DFT results

Crystal  System  Functional  Remark  Core-level C 1s binding-energy shift (relative to C bonded to H, 2 C and Hf in gaseous HfCp(NMe2)3) [eV]
(101)-oriented α-cristobalite SiO2 with a single-silanol surface concentration of 4.9 × 10¹⁴ cm⁻²  C atom (in C9H17HfN2O3; bonded to H, O and 2 C; one of 2 alike) of the adsorbed product of the step O-Hf(C5H5)(NMe2)2* + O3 → O-Hf(NMe2)2(C5H5O3)* (earlier: HfCp(NMe2)3 binds at O-H and loses NMe2 as HNMe2), adsorbate coverage of 0.61 per nm²  PBEsol ΔSCF on r2SCAN+rVV10 geometries  not checked against measurements; the product may have lower forms  1.65